First-principles data

Calculations on MgRuIn4 (I4/mcm, tetragonal) with r2SCAN meta-GGA yield a Vzz(Mg) of -2.70 ×10²¹ V/m², an electric field gradient asymmetry η at the magnesium nucleus of 0.00, a Mg quadrupolar coupling constant CQ (absolute value) of 13.0 MHz, a Mg NQR frequency ν_NQR (highest line) of 3.89 MHz, a Vzz(Ru) of 4.33 ×10²¹ V/m² and an electric field gradient asymmetry η at the ruthenium nucleus of 0.00.
With r2SCAN meta-GGA, we obtain for NiCu (P4/nmm, tetragonal) a Vzz(Ni) of 0.38 ×10²¹ V/m², an electric field gradient asymmetry η at the nickel nucleus of 0.00, a Ni quadrupolar coupling constant CQ (absolute value) of 1.47 MHz, a Ni NQR frequency ν_NQR (highest line) of 0.735 MHz, a Vzz(Cu) of -0.09 ×10²¹ V/m² and an electric field gradient asymmetry η at the copper nucleus of 0.00.
With r2SCAN meta-GGA, we obtain for Zr2Pd5Pt (Pbam, orthorhombic) a Vzz(Zr) of 0.92 ×10²¹ V/m², an electric field gradient asymmetry η at the zirconium nucleus of 0.27, a Zr quadrupolar coupling constant CQ (absolute value) of 3.92 MHz and a Zr NQR frequency ν_NQR (highest line) of 1.16 MHz.
With r2SCAN meta-GGA, we obtain for MnAmSe3 (Cmcm) a Vzz(Mn) of 0.89 ×10²¹ V/m², an electric field gradient asymmetry η at the manganese nucleus of 0.21, a Mn quadrupolar coupling constant CQ (absolute value) of 7.08 MHz and a Mn NQR frequency ν_NQR (highest line) of 2.11 MHz.
With r2SCAN+U, we obtain for Sr5FeTi4O15 (C2/m, monoclinic) a Vzz(Fe) of 1.61 ×10²¹ V/m² and an electric field gradient asymmetry η at the iron nucleus of 0.09.
With r2SCAN+U, we obtain for CeCrZrO6 (P42nm, tetragonal) a Vzz(Cr) of -8.09 ×10²¹ V/m², an electric field gradient asymmetry η at the chromium nucleus of 0.56, a Cr quadrupolar coupling constant CQ (absolute value) of 29.4 MHz, a Cr NQR frequency ν_NQR (highest line) of 15.4 MHz, a Vzz(Zr) of 7.43 ×10²¹ V/m² and an electric field gradient asymmetry η at the zirconium nucleus of 0.15.
Calculations on Ti4Mo3Cu (Pmmm, orthorhombic) with r2SCAN meta-GGA yield a Vzz(Cu) of 3.13 ×10²¹ V/m², an electric field gradient asymmetry η at the copper nucleus of 0.59, a Cu quadrupolar coupling constant CQ (absolute value) of 16.6 MHz and a Cu NQR frequency ν_NQR (highest line) of 8.79 MHz.
Calculations on Rb2CeI6 (P21/c, monoclinic) with r2SCAN+rVV10 yield a Vzz(Rb) of 0.97 ×10²¹ V/m², an electric field gradient asymmetry η at the rubidium nucleus of 0.80, a Rb quadrupolar coupling constant CQ (absolute value) of 3.13 MHz, a Rb NQR frequency ν_NQR (highest line) of 1.73 MHz, a Vzz(Ce) of 1.68 ×10²¹ V/m² and an electric field gradient asymmetry η at the cerium nucleus of 0.96.
Calculations on Sr2NiCuSn4 (Amm2, orthorhombic) with r2SCAN meta-GGA yield a Vzz(Ni) of 1.88 ×10²¹ V/m², an electric field gradient asymmetry η at the nickel nucleus of 0.95, a Ni quadrupolar coupling constant CQ (absolute value) of 7.35 MHz, a Ni NQR frequency ν_NQR (highest line) of 4.20 MHz, a Vzz(Cu) of 0.86 ×10²¹ V/m² and an electric field gradient asymmetry η at the copper nucleus of 0.75.
With r2SCAN+rVV10, we obtain for Rb2IrCl4F2 (C2/m, monoclinic) a Vzz(Rb) of 1.78 ×10²¹ V/m², an electric field gradient asymmetry η at the rubidium nucleus of 0.15, a Rb quadrupolar coupling constant CQ (absolute value) of 5.73 MHz, a Rb NQR frequency ν_NQR (highest line) of 2.88 MHz, a Vzz(Cl) of 20.5 ×10²¹ V/m² and an electric field gradient asymmetry η at the chlorine nucleus of 0.22.
With r2SCAN+rVV10, we obtain for CsTlSnBr6 (P312, trigonal) a Vzz(Cs) of -0.196 ×10²¹ V/m², an electric field gradient asymmetry η at the cesium nucleus of 0.00, a Cs quadrupolar coupling constant CQ (absolute value) of 0.016 MHz, a Cs NQR frequency ν_NQR (highest line) of 0.003 MHz, a Vzz(Tl) of 7.07 ×10²¹ V/m² and an electric field gradient asymmetry η at the thallium nucleus of 0.00.
With r2SCAN meta-GGA, we obtain for LaAg5F8 (I-4m2, tetragonal) a Vzz(La) of -2.68 ×10²¹ V/m², an electric field gradient asymmetry η at the lanthanum nucleus of 0.00, a La quadrupolar coupling constant CQ (absolute value) of 13.3 MHz and a La NQR frequency ν_NQR (highest line) of 2.86 MHz.
Calculations on CsPb(CO3)F (P-6m2) with r2SCAN meta-GGA yield a Vzz(Cs) of -7.90 ×10²¹ V/m², an electric field gradient asymmetry η at the cesium nucleus of 0.00, a Cs quadrupolar coupling constant CQ (absolute value) of 0.655 MHz, a Cs NQR frequency ν_NQR (highest line) of 0.140 MHz, a Vzz(Pb) of 5.31 ×10²¹ V/m² and an electric field gradient asymmetry η at the lead nucleus of 0.00.
With r2SCAN+rVV10, we obtain for NaTlGe2Cl6 (C2/c, monoclinic) a Vzz(Na) of -0.53 ×10²¹ V/m², an electric field gradient asymmetry η at the sodium nucleus of 0.39, a Na quadrupolar coupling constant CQ (absolute value) of 1.33 MHz, a Na NQR frequency ν_NQR (highest line) of 0.682 MHz, a Vzz(Tl) of 9.88 ×10²¹ V/m² and an electric field gradient asymmetry η at the thallium nucleus of 0.53.
Calculations on Tl2TcClF5 (I4mm, tetragonal) with r2SCAN meta-GGA yield a Vzz(Cl) of 10.2 ×10²¹ V/m², an electric field gradient asymmetry η at the chlorine nucleus of 0.00, a Cl quadrupolar coupling constant CQ (absolute value) of 20.1 MHz and a Cl NQR frequency ν_NQR (highest line) of 10.0 MHz.
With r2SCAN meta-GGA, we obtain for Mg4P2O (I4/mmm, tetragonal) a Vzz(P) of -0.93 ×10²¹ V/m², an electric field gradient asymmetry η at the phosphorus nucleus of 0.00, a Vzz(O) of 1.18 ×10²¹ V/m², an electric field gradient asymmetry η at the oxygen nucleus of 0.00, an O quadrupolar coupling constant CQ (absolute value) of 0.732 MHz and an O NQR frequency ν_NQR (highest line) of 0.220 MHz.